When monoclinic RbSeO2Cl (P21/m, No. 11) is calculated with r2SCAN shifted to the HSE06 gap, the refractive index at 589 nm for light polarized along c is 1.67, the refractive index nb at 589 nm is 1.80 and the index of refraction for 589 nm light polarized perpendicular to the bc-plane is 2.39.
When orthorhombic Ag2V2O7 (Fdd2, No. 43) is calculated with r2SCAN shifted to the HSE06 gap, the refractive index along the a axis at 589 nm is 4.18, the refractive index nb at 589 nm is 3.60 and the refractive index at 589 nm for light polarized along c is 4.33.
When tetragonal LiCuIn2Te4 (I-4, No. 82) is calculated with r2SCAN+rVV10 shifted to the HSE06 gap, the refractive index at 589 nm (E ⊥ c) is 3.49 and the refractive index at 589 nm for light polarized along c is 3.36.
We ran r2SCAN+U shifted to the HSE06 gap on triclinic Ba2MgFe2B2P4O18 (P-1, No. 2) and found that its index of refraction at 589 nm for light polarized 29° from the c-axis is 1.69, its 589 nm refractive index along an indicatrix axis inclined at 50° to a is 1.70 and its index of refraction at 37° to the b-axis for a wavelength of 589 nm is 1.71.
We ran r2SCAN+rVV10 shifted to the HSE06 gap on rhombohedral BiAuSeS (R3m, No. 160) and found that its refractive index at 589 nm (E ⊥ c) is 3.63 and its refractive index at 589 nm for light polarized along c is 3.62.
When tetragonal La2Ni2O5 (P42/m, No. 84) is calculated with r2SCAN+U shifted to the HSE06 gap, the refractive index at 589 nm (E ⊥ c) is 2.26 and the refractive index at 589 nm for light polarized along c is 2.43.
We ran r2SCAN shifted to the HSE06 gap on rhombohedral K2Be2AmF8 (R-3m, No. 166) and found that its refractive index at 589 nm (E ⊥ c) is 1.53 and its refractive index at 589 nm for light polarized along c is 1.52.
We ran r2SCAN+rVV10 shifted to the HSE06 gap on monoclinic ordered Cs1.5Na0.5ThS3 (C2/m, No. 12) and found that its refractive index along c* at a wavelength of 589 nm is 2.17, its refractive index nb at 589 nm is 2.23 and its refractive index along the a axis at 589 nm is 2.23.
We ran r2SCAN+rVV10 shifted to the HSE06 gap on monoclinic Tl(NH3)2Br (C2/c, No. 15) and found that its refractive index at 589 nm for light polarized almost perpendicular to the bc plane is 1.85, its refractive index nb at 589 nm is 1.90 and its index of refraction at 589 nm for light polarized 4° from the c-axis is 1.93.
We ran r2SCAN shifted to the HSE06 gap on monoclinic V5S8 (C2/m, No. 12) and found that its refractive index at 589 nm for light polarized almost perpendicular to the bc plane is 3.11, its index of refraction at 589 nm for light polarized 25° from the c-axis is 4.02 and its index of refraction at 24° to the b-axis for a wavelength of 589 nm is 3.87.
We ran r2SCAN+rVV10 shifted to the HSE06 gap on orthorhombic BaCaZnAs2 (Cmc21, No. 36) and found that its refractive index along the a axis at 589 nm is 3.77, its refractive index nb at 589 nm is 3.81 and its refractive index at 589 nm for light polarized along c is 3.49.
We ran r2SCAN shifted to the HSE06 gap on Sr2BiIrO6 (R-3) and found that its refractive index at 589 nm (E ⊥ c) is 1.44 and its refractive index at 589 nm for light polarized along c is 2.55.